Simulation summary

r²SCAN run on CoCu₅Al₄ [C2/m, monoclinic] finished: density of electronic states g(E) within roughly 0.4 eV on either side of the Fermi level = 0.342 states/eV per atom, spin polarisation in the vicinity of the Fermi level = -24.25 %, max. atomic spin moment m_s = 1.667 μB
DFT-LDA run on TaCuAl₂ [P4/mmm, tetragonal], neutral Cu_Al defect, cell size N_atoms = 32 finished: density of electronic states g(E) within roughly 0.4 eV on either side of the Fermi level = 0.308 states/eV per atom
r²SCAN run on Fe₇Co [P4/mmm, tetragonal], Ru_Fe defect (site 1 of 4), site fraction 1/28 finished: density of electronic states g(E) within roughly 0.4 eV on either side of the Fermi level = 0.622 states/eV per atom, spin polarisation in the vicinity of the Fermi level = -27.36 %, net spin magnetisation per cell = 77.29 μB, max. atomic spin moment m_s = 2.679 μB
HSE run on Ga5AlSn [P4/mmm] finished: density of electronic states g(E) within roughly 0.4 eV on either side of the Fermi level = 0.333 states/eV per atom
HISS run on Ta2W2MoSi10 [Fmm2] finished: density of electronic states g(E) within roughly 0.4 eV on either side of the Fermi level = 0.166 states/eV per atom
r²SCAN run on La₃Cu₂BiO₈ [P4mm, tetragonal], Co_Cu defect (site 1 of 2), site fraction 1/4 finished: density of electronic states g(E) within roughly 0.4 eV on either side of the Fermi level = 0.125 states/eV per atom, max. atomic spin moment m_s = 2.455 μB
HSE run on Hf₄SnC₂Bi [P6̄m2, hexagonal], Ga_Sn defect, site fraction 1/4 finished: density of electronic states g(E) within roughly 0.4 eV on either side of the Fermi level = 0.321 states/eV per atom
GGA-PBEsol run on Hf₄AgPd₃Cu₄ [I4mm, tetragonal] finished: density of electronic states g(E) within roughly 0.4 eV on either side of the Fermi level = 0.417 states/eV per atom, Hill shear modulus = 54.16 GPa, polycrystalline Young's modulus (Hill) = 146.2 GPa, highest Γ-point phonon frequency of the simulation cell = 187.2 cm^-1, ΔH_mix relative to HfPdCu (P4/mmm) and HfAgCu (P4/mmm) = -14.58 meV per atom, ν_H = 0.350
N12 run on L12 PdCu₃ [Pm3̄m, cubic], Ir_Cu defect, site fraction 1/24 finished: density of electronic states g(E) within roughly 0.4 eV on either side of the Fermi level = 0.392 states/eV per atom
r2SCAN+SOC run on TaRh2 [I41/amd] finished: density of electronic states g(E) within roughly 0.4 eV on either side of the Fermi level = 0.530 states/eV per atom
HSE run on L10 VIr, Cd_Ir defect, site fraction 1/16 finished: density of electronic states g(E) within roughly 0.4 eV on either side of the Fermi level = 0.549 states/eV per atom
BEEF-vdW run on B₄AlSb₃As₂ [Imm2, orthorhombic] finished: density of electronic states g(E) within roughly 0.4 eV on either side of the Fermi level = 0.094 states/eV per atom
GGA-PBEsol run on FeCoNi4S8 [I-4m2], neutral S vacancy (next to 1 Fe and 3 Ni), 28-atom cell finished: density of electronic states g(E) within roughly 0.4 eV on either side of the Fermi level = 0.565 states/eV per atom, spin polarisation in the vicinity of the Fermi level = -12.70 %, net spin magnetisation per cell = 2.095 μB, max. atomic spin moment m_s = 2.176 μB
rVV10 run on Nb2MoVS8 [Pmm2], neutral Mo-on-Nb antisite (site 1 of 2), 24-atom cell finished: density of electronic states g(E) within roughly 0.4 eV on either side of the Fermi level = 0.393 states/eV per atom, spin polarisation in the vicinity of the Fermi level = -19.30 %, net spin magnetisation per cell = 3.489 μB, max. atomic spin moment m_s = 1.018 μB
r²SCAN run on MnPt₄Ni₄ [I4/mmm, tetragonal] finished: density of electronic states g(E) within roughly 0.4 eV on either side of the Fermi level = 0.961 states/eV per atom, spin polarisation in the vicinity of the Fermi level = -42.96 %, max. atomic spin moment m_s = 3.804 μB
r²SCAN run on Hf₆C₅ [R3̄m, rhombohedral], Ti_Hf defect (site 2 of 3), site fraction 1/18 finished: density of electronic states g(E) within roughly 0.4 eV on either side of the Fermi level = 0.371 states/eV per atom
HSE run on Ta2WAlC2 [P3m1], neutral W vacancy (6-fold site), 48-atom cell finished: density of electronic states g(E) within roughly 0.4 eV on either side of the Fermi level = 0.196 states/eV per atom
GGA-PBEsol run on Y2Ni4GeAs3 [P-4m2], neutral Ni-on-As antisite (4-fold site), 30-atom cell finished: density of electronic states g(E) within roughly 0.4 eV on either side of the Fermi level = 0.546 states/eV per atom
optPBE-vdW run on Cs₂WClBr₅ [I4mm, tetragonal] finished: density of electronic states g(E) within roughly 0.4 eV on either side of the Fermi level = 0.855 states/eV per atom
GGA-PBEsol run on hP12-WB2 [P63/mmc] finished: density of electronic states g(E) within roughly 0.4 eV on either side of the Fermi level = 0.269 states/eV per atom
DFT-LDA run on MgLaAu₄Zn₂ [R3̄m, rhombohedral], neutral V_La defect, cell size N_atoms = 32 finished: density of electronic states g(E) within roughly 0.4 eV on either side of the Fermi level = 0.410 states/eV per atom
HSE run on IrBi₃O₇ [Cmcm, orthorhombic], Cl_O defect (site 2 of 4), site fraction 1/28 finished: density of electronic states g(E) within roughly 0.4 eV on either side of the Fermi level = 0.236 states/eV per atom
DFT-LDA run on Zr5Ge3N [P63/mcm] finished: density of electronic states g(E) within roughly 0.4 eV on either side of the Fermi level = 0.477 states/eV per atom
SG4 run on Hf₂Zr₂CN [Cmmm, orthorhombic], Cl_N defect, site fraction 1/4 finished: density of electronic states g(E) within roughly 0.4 eV on either side of the Fermi level = 0.506 states/eV per atom
GGA-PBEsol run on HfV₃Al₂C₂ [P3m1, trigonal], Ti_V defect (site 3 of 3), site fraction 1/12 finished: density of electronic states g(E) within roughly 0.4 eV on either side of the Fermi level = 0.519 states/eV per atom
r2SCAN+rVV10 run on Ir₈Al₇Co [Fd3̄m, cubic], long dopant–dopant distance finished: density of electronic states g(E) within roughly 0.4 eV on either side of the Fermi level = 0.173 states/eV per atom, spin polarisation in the vicinity of the Fermi level = -0.04 %, net spin magnetisation per cell = 4.88 μB, max. atomic spin moment m_s = 2.035 μB
r2SCAN+rVV10 run on rhombohedral V₂O₃, Fe_V defect, site fraction 1/16 finished: density of electronic states g(E) within roughly 0.4 eV on either side of the Fermi level = 0.470 states/eV per atom, spin polarisation in the vicinity of the Fermi level = 87.22 %, net spin magnetisation per cell = 33 μB, max. atomic spin moment m_s = 3.570 μB
DFT-LDA run on W₂V₂S₇Se [P1, triclinic] finished: density of electronic states g(E) within roughly 0.4 eV on either side of the Fermi level = 0.408 states/eV per atom, spin polarisation in the vicinity of the Fermi level = -8.48 %, max. atomic spin moment m_s = 0.514 μB
r²SCAN run on IrGe4 [P3121], Pt substituting for Ge (site 2 of 3), 1 in 24 finished: density of electronic states g(E) within roughly 0.4 eV on either side of the Fermi level = 0.253 states/eV per atom
rVV10 run on NbNiTe₅ [P2₁/m, monoclinic], Co_Ni defect, site fraction 1/4 finished: density of electronic states g(E) within roughly 0.4 eV on either side of the Fermi level = 0.449 states/eV per atom
r²SCAN run on Ba₂CaRuO₆ [I4/m, tetragonal] (remark: not the ground state) finished: density of electronic states g(E) within roughly 0.4 eV on either side of the Fermi level = 0.335 states/eV per atom, spin polarisation in the vicinity of the Fermi level = 97.80 %, max. atomic spin moment m_s = 1.390 μB
r²SCAN run on Pd3NiSi4 [Pm], Zn substituting for Si (site 2 of 4), 1 in 16 finished: density of electronic states g(E) within roughly 0.4 eV on either side of the Fermi level = 0.258 states/eV per atom